DFT results

According to r²SCAN, Sc3NiRh2Sn3 (No. 189) has a shortest Ni–Sn bond length of 2.61 Å, a shortest Rh–Sn bond length of 2.77 Å and a shortest Sc–Rh bond length of 2.85 Å.
At the r2SCAN+rVV10 level, RbHgSiTe3 (No. 12) shows a NN Si–Si separation of 2.34 Å, a shortest Si–Te bond length of 2.48 Å, a shortest Hg–Te bond length of 2.72 Å and a shortest Rb–Te bond length of 3.62 Å.
At the r²SCAN level, Sn2PSe (R-3m) shows a shortest Sn–P bond length of 2.80 Å and a shortest Sn–Se bond length of 2.97 Å.
According to r²SCAN, Na2(SH)I (No. 11) has a shortest H–S bond length of 1.35 Å, a shortest Na–S bond length of 2.88 Å and a shortest Na–I bond length of 3.23 Å.
At the r²SCAN level, AcCrO4F (C2/m) shows a shortest Cr–O bond length of 1.61 Å and a shortest Ac–F bond length of 2.41 Å.
According to r²SCAN, YPtGe2 (No. 71) has a NN Ge–Ge separation of 2.38 Å, a shortest Pt–Ge bond length of 2.48 Å and a shortest Y–Ge bond length of 2.99 Å.
According to r²SCAN, ScCr2B6 (No. 191) has a NN B–B separation of 1.68 Å, a shortest Cr–B bond length of 2.36 Å and a shortest Sc–B bond length of 2.39 Å.
At the r2SCAN+rVV10 level, K3PaU2As6 (No. 12) shows a shortest U–As bond length of 2.83 Å, a shortest Pa–As bond length of 2.85 Å and a shortest K–As bond length of 3.37 Å.
At the r2SCAN+U level, Mn2AsPO7 (No. 8) shows a shortest P–O bond length of 1.53 Å, a shortest As–O bond length of 1.67 Å and a shortest Mn–O bond length of 2.10 Å.
At the r²SCAN level, LaAlO3 (P-1) shows a shortest Al–O bond length of 1.74 Å and a shortest La–O bond length of 2.34 Å.
At the r²SCAN level, Ru2VIn (P4/mmm) shows a shortest Ru–V bond length of 2.58 Å and a shortest Ru–In bond length of 2.80 Å.
At the r²SCAN level, Cs2KZnF6 (No. 225) shows a shortest Zn–F bond length of 1.95 Å, a shortest K–F bond length of 2.55 Å and a shortest Cs–F bond length of 3.20 Å.
According to r²SCAN, CaAu3In2 (No. 191) has a shortest Au–In bond length of 2.81 Å and a shortest Ca–In bond length of 3.39 Å.
According to r²SCAN, GdTc4Ge2 (No. 65) has a NN Ge–Ge separation of 2.50 Å, a NN Tc–Tc separation of 2.52 Å and a shortest Gd–Ge bond length of 3.17 Å.
According to r²SCAN, Mg5Rh2 (No. 72) has a shortest Mg–Rh bond length of 2.66 Å.
According to r²SCAN, Er2Al3Si2 (No. 12) has a NN Si–Si separation of 2.36 Å, a shortest Al–Si bond length of 2.59 Å and a shortest Er–Si bond length of 2.85 Å.
According to r²SCAN, Mo2Mn3Si (No. 166) has a NN Mn–Mn separation of 2.40 Å, a shortest Mn–Si bond length of 2.42 Å and a shortest Mo–Si bond length of 2.82 Å.
According to r²SCAN, Y6Rh2Au (No. 71) has a NN Rh–Rh separation of 2.62 Å, a shortest Y–Rh bond length of 2.72 Å and a shortest Y–Au bond length of 3.06 Å.
At the r²SCAN level, VWRu2 (No. 123) shows a shortest V–Ru bond length of 2.52 Å and a shortest W–Ru bond length of 2.79 Å.
According to r²SCAN, ScPt6In (No. 123) has a NN Pt–Pt separation of 2.80 Å, a shortest Sc–Pt bond length of 2.80 Å and a shortest Pt–In bond length of 2.83 Å.
At the r²SCAN level, Y6Au5Sn (No. 65) shows a shortest Y–Au bond length of 3.08 Å and a shortest Y–Sn bond length of 3.17 Å.
According to r²SCAN, anatase-type ZrO2 (I41/amd) has a shortest Zr–O bond length of 2.07 Å.
At the r2SCAN+rVV10 level, BaMgBiSb (No. 139) shows a shortest Mg–Bi bond length of 2.94 Å, a NN Sb–Sb separation of 3.25 Å and a shortest Ba–Sb bond length of 3.57 Å.
At the r2SCAN+rVV10 level, C12H14N4O3 (No. 2) shows a shortest C–H bond length of 1.08 Å, a shortest C–O bond length of 1.21 Å, a NN N–N separation of 1.29 Å, a shortest C–N bond length of 1.33 Å and a NN C–C separation of 1.39 Å.
At the r²SCAN level, Y2AgSi2 (No. 127) shows a NN Si–Si separation of 2.38 Å, a shortest Ag–Si bond length of 2.79 Å and a shortest Y–Si bond length of 2.93 Å.
At the r2SCAN+rVV10 level, La3BiO4Br4 (No. 25) shows a shortest Bi–O bond length of 2.26 Å, a shortest La–O bond length of 2.38 Å and a shortest La–Br bond length of 3.22 Å.
According to r²SCAN, Th2Hg3Sn3 (No. 47) has a NN Hg–Hg separation of 3.24 Å, a shortest Hg–Sn bond length of 3.27 Å and a shortest Th–Sn bond length of 3.27 Å.
At the r2SCAN+rVV10 level, KCdSnBr5 (No. 15) shows a shortest Cd–Br bond length of 2.59 Å, a shortest Sn–Br bond length of 2.87 Å and a shortest K–Br bond length of 3.24 Å.
At the r²SCAN level, Np2Ni2In (P4/mbm) shows a NN Ni–Ni separation of 2.57 Å, a shortest Np–Ni bond length of 2.81 Å and a shortest Ni–In bond length of 2.93 Å.
According to r2SCAN+rVV10, (H3O)2H2P2O6 (No. 56) has a shortest H–O bond length of 1.01 Å and a shortest P–O bond length of 1.52 Å.
According to r²SCAN, Cs2Cd2O3 (No. 14) has a shortest Cd–O bond length of 2.18 Å and a shortest Cs–O bond length of 2.88 Å.
At the r²SCAN level, MgHfZr4 (No. 11) shows a NN Zr–Zr separation of 3.08 Å, a shortest Hf–Zr bond length of 3.12 Å and a NN Mg–Mg separation of 3.19 Å.